formula & symmetry & case & functional & remark & axial ¹⁸³W hyperfine coupling b (A∥ = a + 2b) [MHz] \\
\hline
HfZrO4 & Pc & W on Hf's site, polar orthorhombic phase, Hf and Zr in alternate (001) planes, charge 0, spin 1, about C1 symmetry, nucleus: W with 7 O at 2.03 to 2.26 Å, part of the defect and with the most spin & r2SCAN on HSE06 geometries & transition-metal guests' couplings missed their lab check; the orbital term is left out, and may be large; the isotropic part lacks core polarization; in a test radical the isotropic part was over 25% off the all-electron value & 7.75 \\
monoclinic HfO2 & P21/c & Ba on Hf's site next to W on Hf's site, charge -1, spin 1/2, about C1 symmetry, nucleus: W with 6 O at 1.76 to 2.11 Å, part of the defect and with the most spin & hybrid DFT (HSE06) & transition-metal guests' couplings missed their lab check; the orbital term is left out, and may be large; the isotropic part lacks core polarization; in a test radical the isotropic part was over 25% off the all-electron value & -37.7 \\